r2SCAN+U run on Ti3O4 in Pnma finished: bulk modulus = 193 GPa
DFT (r2SCAN) run on B1 HfC finished: energy of formation = -1.10 eV per atom [measured: formation enthalpy -225.9 kJ/mol, or -1.171 eV/atom (cubic, 298 K)]
r2SCANh run on La2Ti3O9 in C2/m finished: net moment = 0.00 μB per atom
DFT (r2SCAN) run on orthorhombic SrMgH4 in Cmc21, orthorhombic finished: electronic permittivity by r2SCAN = 3.83
r2SCAN+rVV10 run on rhombohedral Ir4Bi3Sb2S3 in R3, rhombohedral finished: shear modulus = 66 GPa, Young's modulus = 171 GPa
hybrid DFT (HSE06) run on rhombohedral ZnAl4P4S in R3m, rhombohedral finished: volume = 20.4 Å³ per atom
r2SCAN+rVV10 run on monoclinic Cs2Te2S in P21, monoclinic, (10-2) surface plane finished: surface energy = 0.27 J/m²
r2SCAN, of the electrons alone, at long wavelengths run on monoclinic Ag2Cr3Hf4Si3O24 in C2, monoclinic finished: birefringence = 0.049, refractive index = 1.934